| crystal | space group | system | method | remark | result |
|---|---|---|---|---|---|
| CuRu<sub>2</sub>P<sub>2</sub>I<sub>2</sub> | F-43m | -0.5% uniaxial strain along [111] | DFT-PBE | - | DOS within ~0.4 eV of E<sub>F</sub> 0.437 states/eV per atom; strain energy E<sub>s</sub> 0.218 meV/atom |
| Fe3Co2Ni | P2/m | +2% biaxial strain in the (100) plane | DFT-PBEsol | - | DOS within ~0.4 eV of E<sub>F</sub> 0.888 states/eV per atom; degree of spin polarisation around E<sub>F</sub> -62.89 %; highest spin moment of any atom 2.825 Bohr magnetons |
| WSnS<sub>2</sub>Te<sub>2</sub> | Imm2 | -0.5% biaxial strain in the (100) plane | DFT-PBEsol | - | DOS within ~0.4 eV of E<sub>F</sub> 0.453 states/eV per atom; strain energy E<sub>s</sub> 0.260 meV/atom; average in-plane stress (tensile positive) -0.229 GPa |
| CaMnSnO<sub>4</sub> | Imma | - | DFT (LDA) | doubtful | DOS within ~0.4 eV of E<sub>F</sub> 0.149 states/eV per atom; degree of spin polarisation around E<sub>F</sub> 56.00 % |
| W<sub>2</sub>Ti<sub>2</sub>C<sub>3</sub>Si | P-3m1 | +3.6% shear strain between [11-20] and [1-100] | PW91 | - | DOS within ~0.4 eV of E<sub>F</sub> 0.397 states/eV per atom |
| ZnSb | Pbca | on the lattice of CdSb | DFT-PBEsol | - | DOS within ~0.4 eV of E<sub>F</sub> 0.102 states/eV per atom |
| Bi<sub>3</sub>InGa<sub>2</sub>N<sub>6</sub> | P3m1 | - | optB88-vdW | - | DOS within ~0.4 eV of E<sub>F</sub> 0.235 states/eV per atom |
| NaHg<sub>3</sub>O<sub>2</sub> | Pmma | on the lattice of InHg3O2 | DFT-PBE | doubtful | DOS within ~0.4 eV of E<sub>F</sub> 0.612 states/eV per atom |
| MoSi<sub>7</sub>C<sub>8</sub> | R3m | at 2 GPa | DFT-PBE | - | DOS within ~0.4 eV of E<sub>F</sub> 0.144 states/eV per atom |
| Cu<sub>5</sub>HgSbO<sub>6</sub> | P-31c | - | DFT-PBE | - | DOS within ~0.4 eV of E<sub>F</sub> 0.182 states/eV per atom |
| Al4HfZrC5 | R3m | -2% biaxial strain in the (0001) plane | DFT (r2SCAN) | - | DOS within ~0.4 eV of E<sub>F</sub> 0.148 states/eV per atom; strain energy E<sub>s</sub> 15.61 meV/atom; average in-plane stress (tensile positive) -10.80 GPa |
| Pt<sub>3</sub>In<sub>2</sub> | P6<sub>3</sub>/mmc | -2.25% uniaxial strain along [0001] | LAK | - | DOS within ~0.4 eV of E<sub>F</sub> 0.211 states/eV per atom; strain energy E<sub>s</sub> 4.270 meV/atom; σ (uniaxial, tension positive) -3.352 GPa |
| MnFe<sub>2</sub> | C2/m | -1.5% uniaxial strain along [100] | vdW-DF-cx | doubtful | DOS within ~0.4 eV of E<sub>F</sub> 1.248 states/eV per atom; highest spin moment of any atom 1.320 Bohr magnetons |
| Ta<sub>6</sub>C<sub>5</sub> | C2/m | on the lattice of Mo6C5 | WC | - | DOS within ~0.4 eV of E<sub>F</sub> 0.291 states/eV per atom |
| Hf<sub>3</sub>Ti<sub>5</sub>N<sub>8</sub> | Pmmm | +1.6% uniaxial strain along [100] | DFT-PBE | - | DOS within ~0.4 eV of E<sub>F</sub> 0.431 states/eV per atom; strain energy E<sub>s</sub> 4.314 meV/atom; σ (uniaxial, tension positive) 8.124 GPa |
| WSnS<sub>4</sub> | Pmma | +1% uniaxial strain along [010] | DFT (LDA) | doubtful | DOS within ~0.4 eV of E<sub>F</sub> 0.317 states/eV per atom |